{"formula": "amorphous SiO2 with 4.1 OH per nm²", "case": "reaction O-H* + MoO2Cl2 → O-MoO2Cl* + HCl at a full inhibitor layer of butanoic acid (bound by nPrCOOH + OH* → C4H7O2* + H2O; 3.4 per nm²), less one molecule per cell,, 1.45 nm² cell, gas at 10 Pa", "xc": "transition-state theory on r²SCAN+rVV10", "remark": "not checked against measurements; one patch of a glass that a learned potential made; the slab has a lower form; with estimated vibrations", "Arrhenius activation energy of the reaction from the adsorbed state (400 °C) [eV]": 0.41, "log10 of the prefactor of the reaction from the adsorbed state in s⁻¹ (400 °C)": 13.2, "log10 of the rate constant of the reaction from the adsorbed state in s⁻¹ (400 °C)": 10.2, "log10 of the reverse rate constant in s⁻¹ (400 °C)": 11.8, "log10 of the reaction probability per collision (400 °C)": -2.1}
{"formula": "clean Ru(0001)", "case": "reaction Hf(OtBu)4 → C16H35HfO4* + H* (by C-H scission; Hf(OtBu)4 = tetrakis(tert-butoxo)hafnium) at a full inhibitor layer of pyridine (bound by pyridine → pyridine*; 2.5 per nm²), less one molecule per cell,, cell footprint 1.57 nm², gas pressure set to 10 Pa", "xc": "transition-state theory on r²SCAN+rVV10", "remark": "not checked against measurements; with estimated vibrations", "Arrhenius activation energy of the reaction from the adsorbed state (250 °C) [eV]": 0.57, "log10 of the prefactor of the reaction from the adsorbed state in s⁻¹ (250 °C)": 12.7, "log10 of the rate constant of the reaction from the adsorbed state in s⁻¹ (250 °C)": 7.2, "log10 of the reverse rate constant in s⁻¹ (250 °C)": 3.7, "log10 of the reaction probability per collision (250 °C)": -3.0}